## Mg2AsCl (R3m, No. 160)
PW91 results
ΔH_f: -0.88 eV/atom